Calculations on a freestanding sheet of Hf₃S₄Se₂ (P31m) (N = 2 layers) with HSEsol (remark: doubtful) yield an IP of 6.53 eV.

With mBEEF, we obtain for the (100) surface plane of ScGeO (P4/nmm) (film 7.4 angstroms in thickness) a calculated band-gap energy of 0.00 eV.